DFT results

crystal & symmetry & method & result \\
\hline
NbVMn2 & P4/mmm & r2SCAN & mean Bader charge on niobium atoms 0.49 e; mean Bader charge on vanadium atoms 0.58 e; mean Bader charge on manganese atoms -0.54 e \\
La$_{8}$Sb$_{4}$Te$_{3}$ & #12 & r2SCAN+rVV10 & mean Bader charge on lanthanum atoms 1.41 e; mean Bader charge on antimony atoms -1.72 e; mean Bader charge on tellurium atoms -1.46 e \\
NiIr2Pt & P4mm & r2SCAN & mean Bader charge on nickel atoms 0.34 e; mean Bader charge on iridium atoms -0.03 e; mean Bader charge on platinum atoms -0.28 e \\
Cs5U2S4AtCl8 & Immm & r2SCAN+rVV10 & mean Bader charge on cesium atoms 0.85 e; mean Bader charge on uranium atoms 2.24 e; mean Bader charge on sulfur atoms -0.54 e; mean Bader charge on astatine atoms -0.75 e; mean Bader charge on chlorine atoms -0.73 e \\
yttrium gold zinc silicide (Y$_{3}$Au$_{2}$Zn$_{2}$Si$_{4}$) & #71 & r2SCAN & mean Bader charge on yttrium atoms 1.69 e; mean Bader charge on gold atoms -0.91 e; mean Bader charge on zinc atoms -0.63 e; mean Bader charge on silicon atoms -0.50 e \\
bismuth titanium oxide (Bi$_{2}$TiO$_{5}$) & #63 & r2SCAN & mean Bader charge on bismuth atoms 1.94 e; mean Bader charge on titanium atoms 2.31 e; mean Bader charge on oxygen atoms -1.24 e \\
calcium iridium germanide (Ca$_{3}$Ir$_{2}$Ge$_{3}$) & #63 & r2SCAN & mean Bader charge on calcium atoms 1.38 e; mean Bader charge on iridium atoms -1.43 e; mean Bader charge on germanium atoms -0.43 e \\
intermetallic TiTa$_{5}$Fe$_{6}$ & #71 & r2SCAN & mean Bader charge on titanium atoms 1.32 e; mean Bader charge on tantalum atoms 0.81 e; mean Bader charge on iron atoms -0.90 e \\
LaSc5Ru6 & Immm & r2SCAN & mean Bader charge on lanthanum atoms 0.88 e; mean Bader charge on scandium atoms 1.50 e; mean Bader charge on ruthenium atoms -1.40 e \\
La$_{3}$SbI$_{3}$ & #214 & r2SCAN+rVV10 & mean Bader charge on lanthanum atoms 1.45 e; mean Bader charge on antimony atoms -1.94 e; mean Bader charge on iodine atoms -0.80 e \\
TiNbGe2Sb2 & P4mm & r2SCAN & mean Bader charge on titanium atoms 1.29 e; mean Bader charge on niobium atoms 0.99 e; mean Bader charge on germanium atoms -0.51 e; mean Bader charge on antimony atoms -0.63 e \\
Y3Ni8Rh & R-3m & r2SCAN & mean Bader charge on yttrium atoms 1.61 e; mean Bader charge on nickel atoms -0.46 e; mean Bader charge on rhodium atoms -1.19 e \\
Fr6Be8O11 & P-1 & r2SCAN & mean Bader charge on francium atoms 0.84 e; mean Bader charge on beryllium atoms 1.74 e; mean Bader charge on oxygen atoms -1.72 e \\
C12H13ClN2O4 & P-1 & r2SCAN+rVV10 & mean Bader charge on carbon atoms 0.28 e; mean Bader charge on hydrogen atoms 0.38 e; mean Bader charge on oxygen atoms -1.23 e; mean Bader charge on nitrogen atoms -1.33 e; mean Bader charge on chlorine atoms -0.76 e \\
KSc5Se8 & C2/m & r2SCAN+rVV10 & mean Bader charge on potassium atoms 0.87 e; mean Bader charge on scandium atoms 1.79 e; mean Bader charge on selenium atoms -1.23 e \\
C$_{14}$H$_{9}$F$_{3}$N$_{4}$O & #2 & r2SCAN+rVV10 & mean Bader charge on carbon atoms 0.37 e; mean Bader charge on hydrogen atoms 0.13 e; mean Bader charge on oxygen atoms -1.25 e; mean Bader charge on nitrogen atoms -0.78 e; mean Bader charge on fluorine atoms -0.68 e \\
potassium thallium arsenide (K$_{3}$TlAs$_{2}$) & #72 & r2SCAN+rVV10 & mean Bader charge on potassium atoms 0.75 e; mean Bader charge on thallium atoms 0.24 e; mean Bader charge on arsenic atoms -1.25 e \\
strontium ruthenium palladium germanide (SrRuPdGe$_{2}$) & #119 & r2SCAN & mean Bader charge on strontium atoms 1.40 e; mean Bader charge on ruthenium atoms -0.45 e; mean Bader charge on palladium atoms -0.59 e; mean Bader charge on germanium atoms -0.19 e \\
AgMnP$_{2}$Se$_{6}$ & #5 & r2SCAN+rVV10 & mean Bader charge on silver atoms 0.39 e; mean Bader charge on manganese atoms 1.17 e; mean Bader charge on phosphorus atoms 0.41 e; mean Bader charge on selenium atoms -0.40 e \\
intermetallic YZnGa & #194 & r2SCAN & mean Bader charge on yttrium atoms 1.62 e; mean Bader charge on zinc atoms -0.57 e; mean Bader charge on gallium atoms -1.05 e \\
intermetallic V$_{2}$Pd$_{9}$Al & #123 & r2SCAN & mean Bader charge on vanadium atoms 1.29 e; mean Bader charge on palladium atoms -0.47 e; mean Bader charge on aluminum atoms 1.68 e \\
barium iron iridium oxide (Ba$_{2}$FeIr$_{3}$O$_{12}$) & #166 & r2SCAN & mean Bader charge on barium atoms 1.70 e; mean Bader charge on iron atoms 1.97 e; mean Bader charge on iridium atoms 2.13 e; mean Bader charge on oxygen atoms -0.98 e \\
Cr2MnRh6 & C2/m & r2SCAN & mean Bader charge on chromium atoms 0.92 e; mean Bader charge on manganese atoms 0.71 e; mean Bader charge on rhodium atoms -0.42 e \\
CsRbAgF4 & Cmcm & r2SCAN & mean Bader charge on cesium atoms 0.91 e; mean Bader charge on rubidium atoms 0.91 e; mean Bader charge on silver atoms 1.21 e; mean Bader charge on fluorine atoms -0.76 e \\
Nb3Rh4Pd & Pmma & r2SCAN & mean Bader charge on niobium atoms 1.16 e; mean Bader charge on rhodium atoms -0.76 e; mean Bader charge on palladium atoms -0.47 e \\
Y2TiPt4Al3 & P-4m2 & r2SCAN & mean Bader charge on yttrium atoms 1.79 e; mean Bader charge on titanium atoms 1.40 e; mean Bader charge on platinum atoms -2.62 e; mean Bader charge on aluminum atoms 1.83 e \\
Sc3Mg2Pd2 & C2/m & r2SCAN & mean Bader charge on scandium atoms 1.20 e; mean Bader charge on magnesium atoms 0.97 e; mean Bader charge on palladium atoms -2.77 e \\
Rh$_{4}$GeSi$_{3}$ & #6 & r2SCAN & mean Bader charge on rhodium atoms -0.69 e; mean Bader charge on germanium atoms 0.39 e; mean Bader charge on silicon atoms 0.79 e \\
intermetallic Y$_{8}$NiCu$_{2}$ & #12 & r2SCAN & mean Bader charge on yttrium atoms 1.03 e; mean Bader charge on nickel atoms -2.95 e; mean Bader charge on copper atoms -2.63 e \\
MnNi4Zn7 & P-1 & r2SCAN & mean Bader charge on manganese atoms 0.46 e; mean Bader charge on nickel atoms -0.27 e; mean Bader charge on zinc atoms 0.09 e \\
Ti2Nb5Mo4 & C2/m & r2SCAN & mean Bader charge on titanium atoms 1.09 e; mean Bader charge on niobium atoms 0.25 e; mean Bader charge on molybdenum atoms -0.85 e \\
Ti2Ta4Ge3C3 & C2/c & r2SCAN & mean Bader charge on titanium atoms 1.51 e; mean Bader charge on tantalum atoms 1.49 e; mean Bader charge on germanium atoms -0.98 e; mean Bader charge on carbon atoms -2.01 e \\